DFT results

## glassy In₂O₃, O atom (bonded to 3 In; 3.32 Å from the defect) at an O vacancy (charge +2; the missing O was bonded to 4 In; nearest metals In at 2.2 Å, In at 2.3 Å, In at 2.3 Å, In at 2.7 Å and In at 3.6 Å)
r²SCAN results
remark: not checked against measurements; a learned potential made the glass; includes a lasting rearrangement of the glass; without the cell's charged background, about 0.2 eV higher per unit of positive charge; with the core hole its sign may differ
initial-state O 1s binding-energy shift (relative to its element's mean in the defect-free film): -0.01 eV
initial-state O 1s binding-energy shift (relative to the same atom without the defect): -0.13 eV

## slab model of the monoclinic HfO₂ (1̄11) surface (P21/c, free-standing, 6 cation layers), bare, doped with 1 Ta for Hf and 1 N for O per 44 Å² cell, dopants in the outermost cation layer
one-shot HSE06 on r2SCAN+rVV10 orbitals and geometries results
remark: not checked against measurements; the k-mesh can miss a band edge
ionisation energy (face near the dopants): 7.32 eV
ionisation energy (far face): 7.60 eV
electron affinity (face near the dopants): 2.14 eV
electron affinity (far face): 2.42 eV
calculated band gap (counting any surface states): 5.18 eV

## one Pt atom on free-standing monolayer 1T-HfSe2 with two Se vacancies, one in each face and as close as they can be, where it lands
r2SCAN+rVV10 results
Bader charge of Pt: -1.04 e
Hirshfeld moment of Pt: 0.00 μB
net spin moment: 0 μB
shortest Pt-Hf distance: 2.62 Å

## clean W(110) surface, surface W atom (bonded to 10 W, and to 2 C of the adsorbate; 0.1 Å above the adsorbate-free surface's top heavy atom) beside intact adsorbed pyrrole, coverage 0.88 per nm²
r2SCAN on r2SCAN+rVV10 geometries results
Bader charge of W (ground state): 0.25 e
Bader charge of W (with the core hole, counting its charge): -0.32 e

## amorphous multicomponent oxide with In, Ga and Zn cations in a mole ratio of 3:1:2, Ga atom (bonded to 4 O; to 5 O without the defect; 2.40 Å from the defect) at an O vacancy (charge +2; the missing O was bonded to 2 In, 1 Ga and 1 Zn; nearest metals In at 2.1 Å, In at 2.3 Å, Ga at 2.4 Å, Zn at 2.9 Å and Ga at 3.3 Å)
r²SCAN results
remark: such values missed their lab check; a learned potential made the glass; includes a lasting rearrangement of the glass
quadrupole coupling C_Q of ⁷¹Ga: 12.1 MHz
field-gradient asymmetry η: 0.31

## gas-phase reaction ScCl3 → ScCl2 + Cl
PBE0-D3(BJ) results
remark: not checked against measurements
reaction enthalpy at 298 K: 492.3 kJ/mol
reaction entropy at 298 K and 1 bar: 135 J/(mol K)

## low-cristobalite SiO₂ (101) facet terminated by single silanols at 4.9/nm², O atom (in Cl2HHfO2; bonded to H, O and Hf) of the adsorbed product of the step O-HfCl3* + H2O2 → O-HfCl2(OOH)* + HCl (earlier: HfCl4 binds at O-H and loses Cl as HCl), coverage 0.61 per nm²
r2SCAN ΔSCF on r2SCAN+rVV10 geometries results
remark: its lab check passed, but had no case like this; the product may have lower forms
initial-state part of the O 1s shift (relative to the substrate's own line): 2.97 eV

## low-density non-crystalline InGaZnO₄ (mass density 5.53 g/cm³), O atom (bonded to 3 In and 1 Zn at 1.99 to 2.43 Å), defect-free, quenched sample 6
r²SCAN results
remark: such values missed their lab check; a learned potential made the glass
quadrupole coupling C_Q of ¹⁷O: 2.01 MHz
field-gradient asymmetry η: 0.63

## F_O defect in a-In-Zn-O (In/Zn = 2/1), at an O site originally bonded to In at 2.09 Å, In at 2.22 Å, In at 2.25 Å, Zn at 2.47 Å
HSE06 (relaxed in HSE06) results
remark: a learned potential made the glass; not checked against measurements; one site in one model; includes a lasting rearrangement of the glass
reaction energy of filling the O vacancy (negative if favourable) (from ½F2, charge 0 when empty and +1 when filled, Fermi level at the conduction band minimum): -4.31 eV
reaction energy of filling the O vacancy (negative if favourable) (from ½F2, charge +2 when empty and +1 when filled, Fermi level at the conduction band minimum): -2.91 eV

## 180° polarization domain wall on the (010) plane of orthorhombic Hf₀.₅₀₀Zr₀.₅₀₀O₂ (space group No. 29, Pca2_1), with the tetragonal pattern reversed and the polar layers in register, which is locally Pbca, one random arrangement of 168 sites
LDA on r2SCAN+rVV10 geometries results
remark: not checked against measurements
wall energy: -32 mJ/m²
mean barrier for the wall to move one step, held flat (with oxygen crossing the cation plane): 247 mJ/m²

## aqueous-phase Si–Cl scission of Si(OH)₃-Cl by HF, 3 further explicit waters, etchant at 1 mol/L, an alternative to the lowest path found, associative path
ωB97M-V/C-PCM//B3LYP-D4 results
remark: this method missed its lab check
Gibbs energy barrier at 25 °C (largest rise from the reactants or any minimum reached first): 52.7 kJ/mol

## anatase TiO2 with 1 Al for Ti and 1 Ta for Ti in 16 formula units, lowest arrangement found, stress-free, space group Pmm2, the ideal anatase cell's axes a ≤ b, single domain at 0 K and fixed strain
r2SCAN+rVV10 with PBEsol's Born charges and ε∞ results
remark: this method missed its lab check
mean static permittivity: 41.0
static permittivity along a: 48.1
static permittivity along b: 50.2
static permittivity along c: 24.8

## amorphous Ga-Zn mixed oxide with a molar Ga-to-Zn ratio of 2:1, O atom (bonded to 2 Ga and 1 Zn; 2.81 Å from the defect) at an O vacancy holding one H (charge -1; as H on metal; the missing O was bonded to 2 Ga and 2 Zn; nearest metals Ga at 1.1 Å, Ga at 1.7 Å, Zn at 2.5 Å, Ga at 3.2 Å and Zn at 3.4 Å)
LAK on r2SCAN geometries results
remark: such values missed their lab check; a learned potential made the glass; metals trap two of the electrons, and in HSE06 such forms are almost never as stable as charge +1; includes a lasting rearrangement of the glass
quadrupole coupling C_Q of ¹⁷O: 4.78 MHz

## Rh(CO) adsorbed on Rh(111) precovered with 7.9 O per nm², 1.01 nm² cell
rev-vdW-DF2 results
remark: this method missed its lab check on clean surfaces; the layer rearranges into a higher form than its reference, and a lower one may exist; the search may have missed a lower arrangement of the layer
formation energy (against Rh(s), CH4(g), H2O(g) and H2(g)): 3.12 eV
change in adsorption energy from the clean surface (positive if weaker): 1.06 eV

## rhombohedral Ta₂Be₁₇ (space group R3̄m, no. 166), r2SCAN structure
GGA-PBEsol results
mean Fermi velocity: 6.00 ×10⁵ m/s

## GeF₃ + H⁻ channel of DEA to gaseous GeHF₃
ωB97M-V//ωB97X-D3(BJ) results
remark: not checked against measurements
thermochemical threshold energy at 0 K: 2.80 eV

## bare (110) surface of rutile TiO₂, surface Ti atom (bonded to 5 O, and to N of the adsorbate; 1.1 Å below the adsorbate-free surface's top heavy atom) beside the adsorbed product of the step Hf(NMe2)4 → Hf(NMe2)3* + NMe2*, coverage 0.87 per nm²
HSE06 ΔSCF on r2SCAN+rVV10 geometries results
remark: its lab check passed, but had no case like this; its calibration, in a metal, may not carry over; the product may have lower forms; less sure, as electrons probably drifted into a level that the hole pulls down; less sure for a transition metal in a compound
core-level Ti 2p3/2 binding energy (from the vacuum level of the adsorbate-free surface, calibrated to one measured line): 464.13 eV

## In at the Σ11 (113)[1-10] symmetric tilt grain boundary in fcc Cu, one solute atom per 0.85 nm²
GGA-PBEsol results
remark: the same calculation in r2SCAN missed its lab check
segregation energy from a substitutional site in bulk Cu (negative if bound) (most stable site): -0.39 eV

## splitting of the silicon–hydrogen bond of SiH(SiH₃)₂–H (a cluster mimicking silicon) by the F⁻ anion in water, 2 further explicit waters, etchant at 1 mol/L, associative path
B3LYP-D4/C-PCM results
remark: this method missed its lab check
Gibbs energy rise at 25 °C (between the two points that set ωB97M-V's barrier): 122.1 kJ/mol

## amorphous multicomponent oxide with In, Ga and Zn cations in a mole ratio of 1:1:4, In atom (neighbours O at 2.11, 2.11, 2.12, 2.14 and 2.17 Å; nearest metal In at 3.15 Å; 3.03 Å from the defect) at an O vacancy (charge +1; the missing O was bonded to 1 In and 2 Zn; nearest metals Zn at 1.8 Å, In at 1.9 Å, Zn at 1.9 Å, Zn at 2.9 Å and In at 3.0 Å)
r²SCAN results
remark: a learned potential made the glass; this form is never the stable one in HSE06
net s spin on the atom (in its PAW sphere): -0.001 electrons
net p spin on the atom (in its PAW sphere): -0.001 electrons
net d spin on the atom (in its PAW sphere): 0.000 electrons

## O at an interstitial site in amorphous In-Ga-Zn oxide (In:Ga:Zn = 1:1:2 at. ratio), at a site where it rests at charge 0 as a peroxide ion, with O bonded to Ga at 1.93 Å, In at 2.19 Å, and O bonded to In at 2.07 Å, Zn at 2.20 Å
HSE06 (relaxed in HSE06) results
remark: a learned potential made the glass; not checked against measurements, and a related check on crystals missed; the RPA puts such levels lower in energy; one site in one model
transition level below conduction band (0/-2): 0.96 eV

## amorphous multicomponent oxide with In, Ga and Zn cations in a mole ratio of 1:3:2, O atom (neighbours Ga at 1.86 Å (which has 4 O), Zn at 1.89 Å (3 O), Ga at 1.99 Å (5 O); 2.43 Å from the defect) at interstitial H (charge 0; as H on metal; nearest metals Zn at 1.7 Å, Zn at 1.9 Å, Zn at 2.7 Å, In at 2.8 Å and Zn at 2.8 Å)
LAK on r2SCAN geometries results
remark: a learned potential made the glass; this form is never the stable one in HSE06
isotropic ¹⁷O hyperfine coupling: -26.5 MHz
principal ¹⁷O hyperfine value (smallest in size): -9.7 MHz
principal ¹⁷O hyperfine value (middle in size): -10.0 MHz
principal ¹⁷O hyperfine value (largest in size): -59.9 MHz

## gaseous Ta(OMe)5, name: pentamethoxotantalum
ωB97M-V//ωB97X-D3(BJ) results
remark: not checked against measurements; the ion is at best metastable
adiabatic electron affinity: -0.16 eV
anion vertical detachment energy: 0.66 eV

## Si(NHSiH₃)(OSiH₃)(OH)-OSiH₃ + F⁻ reaction in water (Si–O cleavage, silicon oxynitride cluster model), 3 further explicit waters, etchant at 1 mol/L, associative path
r2SCAN-D4/SMD//B3LYP-D4 results
remark: this method missed its lab check
Gibbs energy barrier at 25 °C (largest rise from the reactants or any minimum reached first): 57.5 kJ/mol
log10 of the Eyring rate per bond in s⁻¹ (25 °C, 1 mol/L of etchant): 2.7

## a free-standing (11-20) film of 6 cation layers cut from α (corundum, R-3c) Al2O3, indexed on a 4.8 × 4.8 × 13.0 Å cell, bare
r2SCAN+rVV10 results
remark: not checked against measurements
effective coordination number in cation layer 1 (counted from the surface, mean of both faces): 4.5
effective coordination number in cation layer 2 (counted from the surface, mean of both faces): 5.8
effective coordination number in cation layer 3 (counted from the surface, mean of both faces): 5.8

## the aqueous cleavage of the Si-N bond of Si(NH2)(OH)2-NHSiH3 (a cluster model of silicon nitride) by H3PO4, 3 further explicit waters, etchant at 1 mol/L, associative path
ωB97M-V/SMD//B3LYP-D4 results
remark: this method missed its lab check; probably overstates the barrier, as another protonated group would leave first; ωB97M-V's Si-N barriers are far below those from measured etch rates
gas-phase electronic part of the Gibbs energy barrier at 25 °C: 72.2 kJ/mol
continuum solvation part of the Gibbs energy barrier at 25 °C: -41.6 kJ/mol
zero-point part of the Gibbs energy barrier at 25 °C: -2.7 kJ/mol
thermal enthalpy part of the Gibbs energy barrier at 25 °C: -5.6 kJ/mol
entropic (-TΔS) part of the Gibbs energy barrier at 25 °C: 11.9 kJ/mol

## cubic Si (space group Fd3̄m, no. 227), In substituting for Si at the (111) coherent twin boundary, charge -1, relative to its site in the bulk
HSE06 on r2SCAN geometries (VASP) results
remark: not checked against measurements
site energy (1.2 Å from the fault's middle, in hexagonal stacking): -0.069 eV
site energy (2.0 Å from the fault's middle, in cubic stacking): -0.029 eV

## clean Mo(110) surface, surface Mo atom (bonded to H and 10 Mo; level with the adsorbate-free surface's top heavy atom; one of 2 alike) beside the adsorbed product of the step BH3 → BH2* + H*, coverage 0.89 per nm²
PBEsol ΔSCF on r2SCAN+rVV10 geometries results
remark: its lab check passed, but had no case like this; the product may have lower forms
core-level Mo 3d5/2 binding energy (from the Fermi level, calibrated to one measured line): 227.71 eV
core-level Mo 3d5/2 binding-energy shift (relative to the substrate's own line): -0.18 eV

## AlN (space group P63mc), ordered alloy with Mn on 1 of 8 Al sites, wurtzite structure, neutral Al7MnN8 cell of symmetry P3m1, in shear on (10-10) along [-12-10], other stresses relaxed
r²SCAN results
magnetic moment (per 16-atom cell, at 17.5% shear strain): 4 μB
magnetic moment (per 16-atom cell, at 21% shear strain): 4 μB
magnetic moment (per 16-atom cell, at 21.9% shear strain): 4 μB
magnetic moment (per 16-atom cell, at 22.8% shear strain): 4 μB
magnetic moment (per 16-atom cell, at 24.5% shear strain): 4 μB

## C54 TiSi2(001) under a thin melt-quenched TaN layer, layer of 45 atoms per nm², mean of 2 samples, 157 Å² surface cell, with a the shortest axis and c the longest
PBEsol + Boltzmann transport results
remark: the same calculation in r2SCAN missed its lab check on pure metals; a learned potential made the layer; the bare face reconstructs in this cell
diffuseness 1 - p of electron scattering (share of drift momentum lost, 0 if specular): 0.809
added resistivity times thickness per surface of a thick film (averaged over current directions): 13.34 μΩ cm nm
added resistivity times thickness per surface of a thick film (current along [100]): 14.85 μΩ cm nm
added resistivity times thickness per surface of a thick film (current along [010]): 11.82 μΩ cm nm

## Ir(111)-(2×2) with 0.25 ML of O in fcc sites, S atom (bonded to H and C, and to Ir of the surface) of intact adsorbed EtSH, coverage 0.98 per nm²
r2SCAN on r2SCAN+rVV10 geometries results
Bader charge of S (ground state): 0.15 e
Bader charge of S (with the core hole, counting its charge): -0.06 e
adsorbate's gain of Bader electrons with the core hole (which overstates the charge transfer): 0.63

## GaP, point defect Sb_Ga
DD-RSH-CAM results
highest stable charge: 2 e